Calculated properties

r2SCAN on r2SCAN+rVV10 geometries run on m-HfO2 (110) slab in vacuum (P21/c, 8 cation layers), with 3 × (O replaced by NH) on each face per 38 Å² cell (remark: not checked against measurements; sensitive to the arrangement of H) finished: absolute electrostatic potential energy difference between the vacuum regions on either side of the slab = 0.01 eV
PBEsol on r2SCAN+rVV10 geometries run on m-Hf0.5Zr0.5O2 (011) slab in vacuum (P21/c, 8 cation layers), Hf and Zr in alternate planes, with 5 H2O taken up on each face per 38 Å² cell (remark: not checked against measurements; some molecules are loosely bound and turn easily; sensitive to the arrangement of H) finished: absolute electrostatic potential energy difference between the vacuum regions on either side of the slab = 0.02 eV
HSE06 on r2SCAN+rVV10 geometries run on m-ZrO2 (001) slab in vacuum (P21/c, 8 cation layers), with 2 H2O taken up on each face per 27 Å² cell (remark: not checked against measurements; sensitive to the arrangement of H) finished: absolute electrostatic potential energy difference between the vacuum regions on either side of the slab = 0.01 eV, ionisation energy change ΔIE from the bare film (bulk band-edge reference, two-face average) = -1.22 eV
r2SCAN on r2SCAN+rVV10 geometries run on unsupported ultrathin film of rutile-phase TiO2 (P42/mnm) consisting of 6 cation planes parallel to (101), 2×1 cell, with 5 HF taken up on each face per 50 Å² cell (remark: not checked against measurements; some molecules are loosely bound and turn easily; sensitive to the arrangement of H) finished: absolute electrostatic potential energy difference between the vacuum regions on either side of the slab = 0.00 eV
r2SCAN on r2SCAN+rVV10 geometries run on free-standing (110) film of 10 cation layers cut from zinc blende (F-43m) AlN, indexed on a 4.4 × 4.4 × 4.4 Å cell, 2×2 cell, with 5 H2O taken up on each face per 54 Å² cell (remark: not checked against measurements; sensitive to the arrangement of H) finished: absolute electrostatic potential energy difference between the vacuum regions on either side of the slab = 0.00 eV
PBEsol on r2SCAN+rVV10 geometries run on 6-cation-layer α-Al2O3(11-20) slab (corundum, R-3c) in vacuum, indexed on a 4.8 × 4.8 × 13.0 Å cell, with 1 NH3 taken up on each face per 36 Å² cell (remark: not checked against measurements; sensitive to the arrangement of H) finished: absolute electrostatic potential energy difference between the vacuum regions on either side of the slab = 0.00 eV